Simulation summary

| formula | symmetry | case | experimental value | functional | remark | surface energy [J/m²] |
|---|---|---|---|---|---|---|
| alpha-SnS | Pnma, #62 | (010) slab, t_film = 6.0 Å | - | DFT-PBE | - | 0.39 |
| LaPd2As2 | I4/mmm, #139 | (100) slab, t_film = 8.7 Å | - | DFT-r2SCAN | doubtful: it includes the strain energy of another functional's geometry | 1.14 |
| tetragonal BaO2 | - | (001) slab, t_film = 3.4 Å | - | DFT-PBEsol | - | 0.32 |
| BaWO4 | I4_1/amd, #141 | (110) slab, t_film = 11.3 Å | - | PET-OMat-S (machine-learned potential) | - | 0.36 |
| SiC | P3m1 | (11-20) surface, 7.7 Å film | SiC (phase not stated): mean surface energy = 2.8 J/m² (ceramic) | DFT-PBEsol | doubtful: it includes the strain energy of another functional's geometry | 2.84 |
| PbCdS2 | Pmn2_1, #31 | (100) slab, t_film = 5.8 Å | - | DFT (LDA) | doubtful: it includes the strain energy of another functional's geometry | 0.77 |
| Cu2GeSe3 | Cc, #9 | (010) slab, t_film = 17.6 Å | - | PET-MAD-S 1.6 (machine-learned potential) | - | 0.40 |
| Sn2SeTe | R-3m | (11-20) surface, 8.8 Å film | - | DFT (LDA) | doubtful: it includes the strain energy of another functional's geometry | 0.36 |